formula  space group  case  functional  mean distance to the nearest neighbour [Å]  distance between the film's outermost nuclei [Å]  shortest distance between two atoms [Å]
Ni2Cu5(100) slab  C2/m, #12  8.2-Å-thick slab  PBEsol  2.436  7.473  2.385
indium nitride(10-10) slab  -  9.3-Å-thick slab  PBE  2.113  7.248  2.058
BaN2  C2/c  (010) surface, 4.4 Å film  r2SCAN  1.719  2.866  1.224
Na2CdPb(110) slab  F-43m, #216  5.3-Å-thick slab  PBE  3.113  3.357  2.999